Calculated properties

Pmmn Cu3Al(100) on P63/mmc Cr2AlC(0001)
functional: r2SCAN+rVV10
ideal work of separation (W_sep): 4.28 J/m²
shortest interatomic distance across the interface: 2.39 Å
contact potential difference Φ(Cu₃Al) − Φ(Cr₂AlC): 0.230 eV

Pnma Cr₃C(010) on P6̄m2 WC(112̄0)
functional: r2SCAN+rVV10
ideal work of separation (W_sep): 6.06 J/m²
shortest interatomic distance across the interface: 1.93 Å
contact potential difference Φ(Cr₃C) − Φ(WC): -0.145 eV

Fm3̄m ScAs(100) on Fm3̄m VN(100)
functional: r2SCAN+rVV10
ideal work of separation (W_sep): 1.00 J/m²
shortest interatomic distance across the interface: 2.31 Å
contact potential difference Φ(ScAs) − Φ(VN): 0.571 eV

Fm-3m TmN(100) on P42/mnm TiO2(100)
functional: r2SCAN+rVV10
ideal work of separation (W_sep): 0.733 J/m²
shortest interatomic distance across the interface: 2.30 Å
interface dipole: -1.57 eV

P-3m1 Ti2O(0001) on Fddd TiGe2(010)
functional: r2SCAN+rVV10
ideal work of separation (W_sep): 3.79 J/m²
shortest interatomic distance across the interface: 2.55 Å
contact potential difference Φ(Ti₂O) − Φ(TiGe₂): 0.0809 eV

Fm3̄m Au(111) on R3̄c InF₃(112̄0), lattice match 3
functional: r2SCAN+rVV10
remark: this method failed a lab check: work of separation
ideal work of separation (W_sep): 0.548 J/m²

Fm-3m RbI(100) on Pm-3m SrTiO3(110)
functional: r2SCAN+rVV10
ideal work of separation (W_sep): 0.309 J/m²
shortest interatomic distance across the interface: 2.84 Å
interface dipole: -0.618 eV

I4/mmm Hf₃Te₂(001) on P3̄m1 La₂O₂S(0001)
functional: r2SCAN+rVV10
remark: this method failed a lab check: work of separation
ideal work of separation (W_sep): 0.430 J/m²

Im3̄m Li(110) on Fm3̄m ThSe(100), lattice match 2
functional: r2SCAN+rVV10
ideal work of separation (W_sep): 0.857 J/m²
shortest interatomic distance across the interface: 2.58 Å
contact potential difference Φ(Li) − Φ(ThSe): 0.538 eV

P4/mmm TaRu(101) on Fd3̄m LiZn(100)
functional: r2SCAN+rVV10
ideal work of separation (W_sep): 2.58 J/m²
shortest interatomic distance across the interface: 2.50 Å
contact potential difference Φ(TaRu) − Φ(LiZn): 1.31 eV

Fm-3m TmN(100) on F-43m BeTe(110)
functional: r2SCAN+rVV10
ideal work of separation (W_sep): 0.593 J/m²
shortest interatomic distance across the interface: 1.59 Å
interface dipole: -1.60 eV

I4₁/amd Sn(101) on P4₁2₁2 Ti₅Si₄(100)
functional: r2SCAN+rVV10
ideal work of separation (W_sep): 2.28 J/m²
shortest interatomic distance across the interface: 2.69 Å
contact potential difference Φ(Sn) − Φ(Ti₅Si₄): 0.211 eV

Cmcm Hf₃AlN(021) on Pm3̄m TbZn(110)
functional: r2SCAN+rVV10
ideal work of separation (W_sep): 2.85 J/m²
shortest interatomic distance across the interface: 2.47 Å
contact potential difference Φ(Hf₃AlN) − Φ(TbZn): 0.572 eV

Fdd2 TiP₂S₆(110) on I4₁/a ZrGeO₄(001)
functional: r2SCAN+rVV10
ideal work of separation (W_sep): 0.341 J/m²
shortest interatomic distance across the interface: 1.75 Å
interface dipole: 0.647 eV

Fm3̄m YP(100) on I4/mmm TiGa₃(001)
functional: r2SCAN+rVV10
ideal work of separation (W_sep): 1.63 J/m²
shortest interatomic distance across the interface: 2.46 Å
contact potential difference Φ(YP) − Φ(TiGa₃): -0.188 eV

Ccce AuSn₄(010) on P6̄m2 WC(101̄0)
functional: r2SCAN+rVV10
ideal work of separation (W_sep): 1.96 J/m²
shortest interatomic distance across the interface: 2.24 Å
contact potential difference Φ(AuSn₄) − Φ(WC): -1.19 eV

Pnma NiGe(001) on I4₁/a HfGeO₄(001)
functional: r2SCAN+rVV10
remark: this method failed a lab check: work of separation
ideal work of separation (W_sep): 0.727 J/m²

Fm3̄m Ag(111) on F4̄3m BeSe(111)A, lattice match 3
functional: r2SCAN+rVV10
remark: this method failed a lab check: work of separation
ideal work of separation (W_sep): 0.660 J/m²

I4̄2d ZnSiAs₂(101) on C2/m Ga₂O₃(100)
functional: r2SCAN+rVV10
ideal work of separation (W_sep): 0.387 J/m²
shortest interatomic distance across the interface: 1.98 Å
interface dipole: -0.150 eV

Pbca PdS₂(001) on P6₃/mmc WSe₂(0001)
functional: r2SCAN+rVV10
ideal work of separation (W_sep): 0.364 J/m²
shortest interatomic distance across the interface: 3.37 Å
interface dipole: 0.0322 eV

I4/mmm Ca₄Bi₂O(001) on I4̄ ZnAl₂Se₄(100)
functional: r2SCAN+rVV10
ideal work of separation (W_sep): 0.314 J/m²
shortest interatomic distance across the interface: 2.94 Å
interface dipole: -0.170 eV

P2₁ Te₂O₅(001) on P4₂/m La₂Pd₂O₅(100), lattice match 2
functional: r2SCAN+rVV10
ideal work of separation (W_sep): 1.23 J/m²
shortest interatomic distance across the interface: 1.97 Å

R3̄m RbLuO₂(101̄4) on Pm3̄m BaZrO₃(110)
functional: r2SCAN+rVV10
ideal work of separation (W_sep): 1.06 J/m²
shortest interatomic distance across the interface: 2.03 Å
interface dipole: -1.88 eV

Pm3̄m YAg(100) on Cmc2₁ Gd₃GaO₆(110)
functional: r2SCAN+rVV10
remark: this method failed a lab check: work of separation
ideal work of separation (W_sep): 1.86 J/m²

Pm3̄m TiIr₃(111) on Pm3̄m ZrRh₃(111)
functional: r2SCAN+rVV10
ideal work of separation (W_sep): 5.65 J/m²
shortest interatomic distance across the interface: 2.70 Å
contact potential difference Φ(TiIr₃) − Φ(ZrRh₃): 0.498 eV

I4/mcm Zr₂Ni(110) on Fm3̄m Au(111)
functional: r2SCAN+rVV10
ideal work of separation (W_sep): 3.81 J/m²
shortest interatomic distance across the interface: 2.71 Å
contact potential difference Φ(Zr₂Ni) − Φ(Au): -1.75 eV

I4₁/a ZrGeO₄(112) on F4̄3m InSb(110)
functional: r2SCAN+rVV10
ideal work of separation (W_sep): 0.697 J/m²
shortest interatomic distance across the interface: 2.12 Å
interface dipole: 0.979 eV

I4̄2d MgGeP₂(100) on I4/mmm Sr₂TiO₄(001)
functional: r2SCAN+rVV10
ideal work of separation (W_sep): 0.735 J/m²
shortest interatomic distance across the interface: 1.70 Å
interface dipole: 3.95 eV

R3̄m Sb(0001) on P3̄m1 MgI₂(0001)
functional: r2SCAN+rVV10
remark: this method failed a lab check: work of separation
ideal work of separation (W_sep): 0.224 J/m²

Fm3̄m Pt(111) on P6/mmm NbB₂(101̄1)
functional: r2SCAN+rVV10
ideal work of separation (W_sep): 3.78 J/m²
shortest interatomic distance across the interface: 2.08 Å
contact potential difference Φ(Pt) − Φ(NbB₂): 1.45 eV

Fm-3m NaF(100) on P63/mmc MoS2(0001)
functional: r2SCAN+rVV10
ideal work of separation (W_sep): 0.254 J/m²
shortest interatomic distance across the interface: 3.12 Å
interface dipole: -0.121 eV

Pm-3m FeCo(110) on Im-3m Fe(110), fit 2
functional: r2SCAN+rVV10
ideal work of separation (W_sep): 5.38 J/m²
shortest interatomic distance across the interface: 2.42 Å
contact potential difference Φ(FeCo) − Φ(Fe): -0.0264 eV